Computed values

| formula | system | theory | remark | infrared intensity gained (per cell, as that of one line of the same height) [km/mol] |
|---|---|---|---|---|
| α-cristobalite SiO2(101) with 4.9 single silanols per nm² | gain peak (mostly the O-H stretch of weakly hydrogen-bonded OH bonded to Si; the 3rd highest in wavenumber of 3 such) in the infrared difference spectrum (after less before, reacting groups only, field normal to the surface, 20 cm-1 line width) of the step Hf-O-H* + ZrCl4 → Hf-O-ZrCl3* + HCl (earlier: HfCl4 binds at O-H and loses Cl as HCl, then H2O replaces the grafted group's Cl with OH, releasing HCl (three times)), 1.6 nm² cell | r²SCAN+rVV10 | not checked against measurements; the product may have lower forms | 170 |